Simulation summary

formula, space group, system, method, remark, result
β-Ga2O3, C2/m, "interstitial Fe, charge +3, 5 unpaired electrons, no free-carrier scattering, 1e20 defects/cm³, averaged over directions", r2SCAN + T-matrix and Boltzmann transport, this method missed its lab check on dopants that give free carriers; the defect's scattering is probably a little low; leaves out scattering by the defect's spin or reorientation, phonon thermal conductivity at 300 K with mean free paths limited to 20 nm by boundary scattering 4.41 W m-1 K-1; phonon thermal conductivity at 300 K with mean free paths limited to 100 nm by boundary scattering 6.37 W m-1 K-1; phonon thermal conductivity at 300 K with mean free paths limited to 1000 nm by boundary scattering 9.42 W m-1 K-1
BH2 adsorbate on Ir(211) precovered with acetylacetonate (acac) at an areal density of 1.6 nm⁻², -, "1.82 nm² cell, acac: acetylacetonate", RPBE//rev-vdW-DF2, the same calculation in rev-vdW-DF2 missed its lab check on clean surfaces; the layer rearranges into a lower form than its reference; an adsorbed state may be short-lived; the search may have missed a lower arrangement of the layer, E_form using BH3 gas and H2 gas as references -1.88 eV
freestanding (100)-oriented antipolar Pbca ZrO2 thin film with a thickness of 2 cation layers, -, "orientation given in the axes of a 10.1 × 5.3 × 5.1 Å cell, both faces clean", PBEsol on r2SCAN+rVV10 geometries, not checked against measurements; it may have no barrier to the lower form; only metastable, surface formation energy (mean of both faces) 1.6 J m-2; energy above the bulk monoclinic (P21/c) polymorph 1351.5 meV per cation; magnitude of the vacuum potential step across the slab 0.00 eV
SiCl2I2(a) → SiClI2(a) + Cl(a) on CoSi2(110)-Co/Si, -, -, RPBE//rev-vdW-DF2, not checked against measurements, energy of reaction with all species adsorbed separately -0.80 eV
the gas-phase oxidative addition W(CO)5 + H2S → WH(SH)(CO)5, -, -, CCSD(T)//ωB97X-D3(BJ), the same calculation in ωB97M-V missed its lab check on transition metals' reaction enthalpies; the path may end in a higher isomer of the product, ΔH of reaction at 298 K -84.1 kJ mol⁻¹
Si-I, -, "Pd(Si) center, charge state q = 0", r2SCAN + T-matrix, "not checked against measurements; rough, as its electronic state depends on the k-points; rough, as an atom is too loosely held to be harmonic", "frequency of the lowest phonon-scattering resonance, sharp or broad, determined from scattering phase shifts 1.1 THz"
C, "Fd-3m, #227", "Tc(C) center, spin magnetic moments of 2 and 1 μB in charge states +1 and 0, respectively", HSE06, such values missed their lab check, emission linewidth at 0 K for electron capture by the +1 charge state 0.14 eV; emission FWHM at 0 K for hole capture in charge state 0 0.14 eV
"cleavage of iodine from surface-bound AlClI2, with AlClI and I both staying adsorbed, on NiAl(100) terminated by aluminum", -, -, harmonic transition-state theory on RPBE//rev-vdW-DF2, "no saddle, as the path falls straight to the products", decadic logarithm of the forward rate coefficient in s⁻¹ at 200 °C 12.7; decadic logarithm of the forward rate coefficient in s⁻¹ at 300 °C 12.7; decadic logarithm of the forward rate coefficient in s⁻¹ at 400 °C 12.6; log10 of the reverse reaction rate per site in s⁻¹ at unit coverages and 300 °C 10.2; log10 of the reactive sticking probability at 300 °C 0.0
clean Cu(100), -, "Si atom (in Cl5Si2; bonded to 3 Cl and Si) of reacted Si2Cl6 (split into Cl5Si2 (on Cu) and Cl (on Cu)), 0.99 nm⁻² coverage", RPBE ΔSCF on r2SCAN+rVV10 geometries, not checked against measurements; other products may be lower, "E_B(Si 2p3/2) + Φ(adsorbate-free surface) − E_B(Si 2p3/2, Si bonded to 3 Cl and Si in Si2Cl6 gas) -2.48 eV"
rutile SnO2, "P4_2/mnm, #136", "Ca(Sn) center, spin magnetic moments of 3 and 2 μB in charge states +1 and 0, respectively", DD-r2SCAN, the spin is unsure; such values missed their lab check, "E_em^vert (e⁻ capture, initial q = +1) 1.73 eV; vertical photoionisation energy for hole release from charge state +1 2.26 eV"
the aqueous oxidation of the Ge-Ge bond of Ge(GeH3)3-GeH3 (a cluster model of germanium) by peracetic acid with HF, -, "3 further explicit waters, etchant at 1 mol/L, its parts already together, one-step oxidation", ωB97M-V/SMD//B3LYP-D4, "this method missed its lab check; probably too high, as this functional overestimates saddles with a long O-O bond", "electronic energy of the transition state relative to the separated reactants (2 Ge-O bonds form, Ge-Ge breaks and O-O breaks) 98.3 kJ/mol"
MoOF4* → MoF4* + O* on Mo(110) with 10.7 × 10¹⁴ O atoms/cm² present beforehand, -, 1.12 nm² surface supercell, optB88-vdW//rev-vdW-DF2, "the same calculation in rev-vdW-DF2 missed its lab check on clean surfaces' barriers; the layer rearranges into a higher form than its reference, and a lower one may exist; an adsorbed state may be short-lived; the layer has a lower arrangement that the search missed", "forward barrier E_a,fwd, referenced to the adsorbed reactant 0.81 eV"